First-principles data

compound & system & functional & remark & Hf 4f7/2 BE shift from the substrate signal [eV] \\
\hline
bare m-HfO₂(001) surface & surface Hf atom (bonded to 5 O, and to C of the adsorbate; 0.7 Å below the adsorbate-free surface's top heavy atom) beside intact adsorbed InMe3, coverage = 0.95/nm2 & PBEsol ΔSCF on r2SCAN+rVV10 geometries & its lab check passed, but had no case like this; the surface is metastable, as it has a lower form; less sure for a transition metal in a compound & 0.02 \\